DFT results

According to PBEsol ΔSCF on r2SCAN+rVV10 geometries, a Pt atom (bonded to 4 C, and to 4 W of the surface) of intact adsorbed Pt(MeCp)Me3 on bare W(110) slab (coverage = 0.88/nm2) (remark: not checked against measurements; partly dissociated, with a bond stretched by over 18%; at best metastable, as a reacted form is lower; less sure for a transition metal in a compound) has a core-level Pt 4f7/2 binding-energy shift (relative to Pt bonded to 8 C in gaseous Pt(MeCp)Me3, after adding the adsorbate-free surface's work function) of -0.99 eV.